DFT results

Calculations on a bilayer of α-In2Se3-type Al2Te3 (fourfold side down) sliding from AbBcA BcCaB to AbBcA CaAbC stacking (sites lettered from the bottom, anions in capitals) with HSE06-D3(BJ) on r2SCAN+rVV10 geometries (remark: not checked against measurements; rough, as the gap is nearly or fully closed) yield a change in the vacuum-to-vacuum electric potential difference, top minus bottom of 11.5 mV and a 2D ferroelectric polarization (half the magnitude of the out-of-plane dipole change per area on switching) of 0.051 pC/m.
With HSE06-D3(BJ) on r2SCAN+rVV10 geometries, we obtain for a bilayer of PtSSe (S-Pt-Se from the bottom) on HfS2 sliding from AbC AbC to AbC BcA stacking (sites lettered from the bottom, anions in capitals, strained to a common lattice) (remark: not checked against measurements) a change in the vacuum-to-vacuum electric potential difference, top minus bottom of 91.7 mV and a 2D ferroelectric polarization (half the magnitude of the out-of-plane dipole change per area on switching) of 0.406 pC/m.
With HSE06-D3(BJ) on r2SCAN+rVV10 geometries, we obtain for a bilayer of H-WSTe (S-W-Te from the bottom) on H-WSTe (Te-W-S from the bottom) sliding from AbA BcB to AbA CaC stacking (sites lettered from the bottom, anions in capitals) (remark: not checked against measurements) a change in the vacuum-to-vacuum electric potential difference, top minus bottom of 140.5 mV and a 2D ferroelectric polarization (half the magnitude of the out-of-plane dipole change per area on switching) of 0.622 pC/m.
Calculations on a bilayer of MoSiGeN4 (N-Ge-N-Mo-N-Si-N from the bottom) on MoSiGeN4 (N-Si-N-Mo-N-Ge-N from the bottom) sliding from AbBcBbA BcCaCcB to AbBcBbA CaAbAaC stacking (stacking order: bottom → top, anions: uppercase) with HSE06-D3(BJ) on r2SCAN+rVV10 geometries (remark: not checked against measurements) yield a change in the vacuum-to-vacuum electric potential difference, top minus bottom of -180.2 mV and a 2D ferroelectric polarization (half the magnitude of the out-of-plane dipole change per area on switching) of 0.798 pC/m.
Calculations on an antiparallel bilayer of H-WTe2 on SnS2 sliding from AbC AcA to AbC BaB stacking (stacking sequence read from the bottom up, capital letters denote anions, lattice-matched by strain) with r2SCAN+rVV10 (remark: not checked against measurements; rough, as the gap is nearly or fully closed) yield a change in the vacuum-to-vacuum electric potential difference, top minus bottom of -9.4 mV, a 2D ferroelectric polarization (half the magnitude of the out-of-plane dipole change per area on switching) of 0.042 pC/m, an interlayer binding energy (in AbC AcA stacking) of 19.30 meV/Å², a sliding barrier (out of AbC AcA stacking) of 30.82 meV per unit cell, a sliding barrier per area (out of AbC AcA stacking) of 2.755 meV/Å² and a sliding energy barrier from AbC BaB stacking of 5.53 meV per unit cell.